Simulation summary

amorphous SiO2 with 4.1 OH per nm², C atom (bonded to 3 H and C; C-C 1.52 Å; one of 2 alike) of intact adsorbed Hf(NEtMe)4, coverage 0.69 per nm² | r²SCAN ΔSCF on r²SCAN+rVV10 geometries (remark: not checked against measurements; one small patch, and a learned potential made the glass; the surface is metastable, as it has a lower form; at best metastable, as a reacted form is lower) | core-level C 1s binding-energy shift (relative to C bonded to 3 H and C in gaseous Hf(NEtMe)4) -0.30 eV | initial-state part of the C 1s shift (relative to C bonded to 3 H and C in gaseous Hf(NEtMe)4) 0.54 eV | final-state (screening) part of the C 1s shift (relative to C bonded to 3 H and C in gaseous Hf(NEtMe)4) -0.84 eV